the gas-phase oxidative addition NbCp(CO)3 + SiH2Cl2 → Nb(SiH2Cl)CpCl(CO)3 was studied in PW6B95-D3(BJ)//ωB97X-D3(BJ) (remark: the same calculation in ωB97M-V missed its lab check on transition metals' reaction enthalpies), where its molar reaction enthalpy Δ_rH at T = 298 K equals -108.2 kJ mol⁻¹. Within PBE0-D3(BJ)//ωB97X-D3(BJ), BCl2CH2CH3 + Zn(C2H5)2 → BCl(CH2CH3)2 + Zn(C2H5)Cl (gas-phase ligand exchange) (remark: not checked against measurements) is found to have a molar reaction enthalpy Δ_rH at T = 298 K of -93.5 kJ mol⁻¹. Within CCSD(T)//ωB97X-D3(BJ), the gas-phase protolysis In(CH3O)2(CH3) + CH3OH → In(CH3O)3 + CH4 is found to have a molar reaction enthalpy Δ_rH at T = 298 K of -25.9 kJ mol⁻¹. Within r²SCAN-D4//ωB97X-D3(BJ), the gas-phase reaction WCl5 + cyclo[OSiH2OSiH2OSiH2OSiH2] → W(OSiH2OSiH2OSiH2OSiH2Cl)Cl4 (second reactant: a molecular model of a siloxane ring of four Si; surface modeled: silica) (remark: not checked against measurements; the new group bends back onto the metal, which a surface may not allow; strong spin-orbit coupling is left out) is found to have a molar reaction enthalpy Δ_rH at T = 298 K of -49.3 kJ mol⁻¹. Within ωB97M-V//ωB97X-D3(BJ), the vapor-phase conversion of SiCl(CH3)3 and OH into SiCl(CH2)(CH3)2 and H2O by an abstraction mechanism is found to have a molar reaction enthalpy Δ_rH at T = 298 K of -63.3 kJ mol⁻¹, a reaction Gibbs energy Δ_rG at 100 °C and 1 bar of -71.8 kJ mol⁻¹, a reaction Gibbs energy Δ_rG at 200 °C and 1 bar of -74.0 kJ mol⁻¹, a reaction Gibbs energy Δ_rG at 300 °C and 1 bar of -76.1 kJ mol⁻¹ and a reaction Gibbs energy Δ_rG at 400 °C and 1 bar of -78.2 kJ mol⁻¹. Within ωB97M-V//ωB97X-D3(BJ), the gas-phase ligand exchange SiF4 + AlI3 → SiF3I + AlFI2 (remark: not checked against measurements) is found to have a molar reaction enthalpy Δ_rH at T = 298 K of 44.5 kJ mol⁻¹, a reaction Gibbs energy Δ_rG at 100 °C and 1 bar of 34.1 kJ mol⁻¹, a reaction Gibbs energy Δ_rG at 200 °C and 1 bar of 30.8 kJ mol⁻¹, a reaction Gibbs energy Δ_rG at 300 °C and 1 bar of 27.4 kJ mol⁻¹ and a reaction Gibbs energy Δ_rG at 400 °C and 1 bar of 24.0 kJ mol⁻¹. Within CCSD(T)//ωB97X-D3(BJ), the vapor-phase oxidative addition (OA) step IrCl3 + Si2H6 → Ir(SiH3)2Cl3 (remark: the same calculation in ωB97M-V missed its lab check on transition metals' reaction enthalpies; a species has a lower, rearranged form; strong spin-orbit coupling is left out) is found to have a molar reaction enthalpy Δ_rH at T = 298 K of -178.9 kJ mol⁻¹. Within ωB97M-V//ωB97X-D3(BJ), the gas-phase protolysis GeH4 + CH3CH2OH → GeH3OCH2CH3 + H2 is found to have a molar reaction enthalpy Δ_rH at T = 298 K of -12.6 kJ mol⁻¹, a reaction Gibbs energy Δ_rG at 100 °C and 1 bar of -4.3 kJ mol⁻¹, a reaction Gibbs energy Δ_rG at 200 °C and 1 bar of -2.1 kJ mol⁻¹, a reaction Gibbs energy Δ_rG at 300 °C and 1 bar of -0.2 kJ mol⁻¹ and a reaction Gibbs energy Δ_rG at 400 °C and 1 bar of 1.6 kJ mol⁻¹. PtH3F3 + AlH3 → PtH4F2 + AlH2F (gas-phase ligand exchange) was studied in r²SCAN-D4//ωB97X-D3(BJ) (remark: not checked against measurements; a species has a lower, rearranged form; strong spin-orbit coupling is left out; a species is a high-lying triplet, not what would really form), where its molar reaction enthalpy Δ_rH at T = 298 K equals -268.5 kJ mol⁻¹. Within r²SCAN-D4//ωB97X-D3(BJ), the gas-phase protolysis Rh(CH3O)F5 + CH3OH → Rh(CH3O)2F4 + HF (remark: the same calculation in ωB97M-V missed its lab check on transition metals' reaction enthalpies; spin-contaminated; a ground state's spin is unsure) is found to have a molar reaction enthalpy Δ_rH at T = 298 K of -119.8 kJ mol⁻¹. Within PW6B95-D3(BJ)//ωB97X-D3(BJ), Ti(CH3)Cl3 + SiF2 → Ti(SiF2CH3)Cl3 (insertion, gas phase) (remark: the same calculation in ωB97M-V missed its lab check on transition metals' reaction enthalpies) is found to have a molar reaction enthalpy Δ_rH at T = 298 K of -134.3 kJ mol⁻¹. the gas-phase insertion MoI4 + SiCl2 → Mo(SiCl2I)I3 was studied in PW6B95-D3(BJ)//ωB97X-D3(BJ) (remark: the same calculation in ωB97M-V missed its lab check on transition metals' reaction enthalpies; the bond is only partly broken in the product), where its molar reaction enthalpy Δ_rH at T = 298 K equals -122.9 kJ mol⁻¹.